Compound, Space group, Case, Functional, Density of states N(E) averaged over approximately E_F ± 0.2 eV [states/eV per atom]
ZrVAg intermetallic, #129, at 2.5 GPa, GGA-PBEsol, 0.788